Calculated properties

- bare Ta(110), ordered monolayer of the phosphonic acid C8H19O3P (R-PO(OH)2 → RPO3* + H2, R = octyl): r2SCAN+rVV10 on rev-vdW-DF2 geometries (remark: not checked against measurements; a small difference, which magnifies errors) grafting energy per additional molecule between grafting densities of 3.72 and 4.35 nm⁻² (negative = favourable) -3.0 eV, grafting energy per additional molecule between grafting densities of 4.35 and 5.21 nm⁻² (negative = favourable) -3.5 eV
- bare tetragonal SrTiO3(001), TiO2-ended, ordered monolayer of C6H6O (R-OH → RO* + H*, R = phenyl, H* on a surface anion): BEEF-vdW on rev-vdW-DF2 geometries (remark: not checked against measurements; a small difference, which magnifies errors) grafting energy per additional molecule between grafting densities of 2.20 and 3.30 nm⁻² (negative = favourable) -1.0 eV, grafting energy per additional molecule between grafting densities of 3.30 and 4.95 nm⁻² (negative = favourable) -1.1 eV